YWN<sub>3</sub> (Ama2), (100) surface, 5.6 Å thick | GGA-PBEsol | calculated E<sub>gap</sub>: 1.6 eV
Ru2PtNiAl4 (P4mm), (110) surface, 10.6 Å film | HSE | calculated E<sub>gap</sub>: 0.0 eV